Bi₂CaZn (P4/nmm) / r2SCAN+rVV10 / computed energy band gap 0.0 eV
La4GeBiSe2 (P2/m) / r2SCAN+rVV10 / computed energy band gap 0.0 eV
AlInScY (P4mm) / r2SCAN meta-GGA / computed energy band gap 0.0 eV
K₃PuSe₄ (P2/c) / r2SCAN+rVV10 / computed energy band gap 0.1 eV
Ca₈CuZn₂ (C2/m) / r2SCAN meta-GGA / computed energy band gap 0.0 eV
K₂S₆TiU₂ (C2/m) / r2SCAN+rVV10 / computed energy band gap 0.0 eV
F₄IrO₂Rb₂ (C2/m) / HSE06 hybrid DFT / computed energy band gap 1.8 eV
BiK₄Np₃S₈ (R3̄m) / HSE06 hybrid DFT / computed energy band gap 1.6 eV
O₁₂VW₄ (Fmmm) / r2SCAN+U / computed energy band gap 0.0 eV
Cs2GaVCl6 (Fm-3m) / HSE06 hybrid DFT / computed energy band gap 2.0 eV
Mn₂O₉Sr₃Ta (P3̄m1) / r2SCAN+U / computed energy band gap 0.9 eV
CdF₆SnV (P3̄1c) / HSE06 hybrid DFT / computed energy band gap 2.2 eV